derived from HSE06, and from the study of a defect (r²SCAN, against HSE06's band edges) predicts that interstitial H in Nd2Be2O5 (C2/c) (remark: 4f levels left out) has a H⁺ formation energy at the hydrogen donor level of 1.60 eV.
r2SCAN predicts that monoclinic LiP3H2 (Cc, No. 9) has a density ρ of 1.66 g/cm3, an energy relative to competing phases of 33 meV per atom and a cohesive energy per atom of 2.96 eV atom⁻¹.
G0W0@r²SCAN gives orthorhombic Cs2RbAl2AsSe3 (Pnma, No. 62) a theoretical electronic energy gap Eg in the G0W0 approximation of 2.93 eV.
RPBE gives the (100) face of monoclinic Cu11Au7Si2 (C2/m, No. 12) (remark: on (100), next to Au and Cu) an Ea(O2(g) dissociative adsorption, RPBE) of 0.87 eV, a DFT-RPBE transition state energy for dissociative chemisorption of O2 of 0.87 eV and a RPBE energy of O2 fragments coadsorbed on neighboring sites of 0.06 eV.